{"formula": "free-standing (100) slab of polar orthorhombic (Pca21) Hf0.5Zr0.5O2 with 12 cation layers", "case": "bare faces, alternately stacked Hf and Zr planes, polar direction parallel to c", "xc": "r²SCAN+rVV10", "remark": "not checked against measurements", "surface stress along the cell's 5.04 Å edge (positive if tensile) [N/m]": 1.24, "surface stress perpendicular to the cell's 5.04 Å edge (positive if tensile) [N/m]": 1.03, "magnitude of the shear surface stress along the cell's 5.04 Å edge [N/m]": 5.62}
{"formula": "T-phase (P42/nmc) HfO2 (112) film with 8 layers of metal ions and vacuum on both sides", "case": "Miller indices referred to a 3.6 × 3.6 × 5.2 Å cell, 3 HCl adsorbed per 36 Å² surface cell on each side", "xc": "r²SCAN+rVV10", "remark": "not checked against measurements; it may have no barrier to the lower form; only metastable", "surface stress along the cell's 5.04 Å edge (positive if tensile) [N/m]": -2.04, "surface stress perpendicular to the cell's 5.04 Å edge (positive if tensile) [N/m]": -0.58, "magnitude of the shear surface stress along the cell's 5.04 Å edge [N/m]": 0.07}